DFT results

Li3BiS3 (space group R-3) by DFT (r2SCAN) → in-plane (ab) electron effective mass 1.1 m0, electron effective mass along [001] 0.60 m0
C11H10AuCl4N (space group P-1) by r²SCAN+rVV10 → me* along a 0.33 m0, effective mass of electrons (2° from the normal to the a–c plane) 18 m0
NH4Sc(NH3)F4 (space group C2) by r²SCAN+rVV10 → electron effective mass at 2° from the c axis 3.3 m0, CB effective mass me* at 2° from the a* direction 11 m0, electron effective mass along [010] 19 m0
Co2O4Pa (space group Imma, No. 74) by r²SCAN+U → me* along a 3.5 m0, electron effective mass along [001] 3.7 m0, electron effective mass along [010] 5.5 m0
BiNO5Pb (space group Cm, No. 8) by r²SCAN+rVV10 → electron effective mass along [010] 0.88 m0, effective mass mn* for electrons 19° away from [10−1] 1.0 m0, effective mass mn* for electrons 19° away from [101] 3.1 m0
RbNp2Cl7 (space group Cmmm) by r²SCAN+rVV10 → electron effective mass along [001] 6.1 m0, electron effective mass along [010] 7.2 m0, me* along a 16 m0
Li4O4Po (space group Cmcm, No. 63) by DFT (r2SCAN) → electron effective mass along [001] 0.58 m0, me* along a 2.4 m0, electron effective mass along [010] 2.5 m0
C10H16Cu3N10Zn (space group P-1, No. 2) by r²SCAN+rVV10 → conduction-band effective mass at 14° to the b direction 28 m0
Lu3O7Ta (space group Cmcm, No. 63) by DFT (r2SCAN) → electron effective mass along [001] 0.94 m0, me* along a 32 m0
Bi2Cl9CsTl2 (space group P-3m1, No. 164) by r²SCAN+rVV10 → in-plane (ab) electron effective mass 0.95 m0, electron effective mass along [001] 0.55 m0
BiSbO4 (space group P21/c) by DFT (r2SCAN) → effective mass of electrons in the [101] direction 0.37 m0, electron effective mass along [010] 0.38 m0, effective mass of electrons in the [10−1] direction 0.46 m0
LuFePoO6 (space group P-31c) by r²SCAN+U → in-plane (ab) electron effective mass 0.62 m0, electron effective mass along [001] 0.95 m0
C2S2Cl4 (space group P21/c) by r²SCAN+rVV10 → electron effective mass perpendicular to the bc plane 3.5 m0, electron effective mass along [001] 4.0 m0, electron effective mass along [010] 5.2 m0
CoGaSe8V3 (space group R3m, No. 160) by DFT (r2SCAN) → in-plane (ab) electron effective mass 31 m0
CaSeO3 (calcium selenite) (space group P2_1/c, No. 14) by DFT (r2SCAN) → electron m* at 3° relative to the a–b plane normal 0.97 m0, electron m* at 3° relative to the a axis 1.3 m0, electron effective mass along [010] 5.4 m0
Cu2MgSnSe4 (space group Pmn21) by DFT (r2SCAN) → electron effective mass along [001] 0.092 m0, me* along a 0.11 m0, electron effective mass along [010] 0.11 m0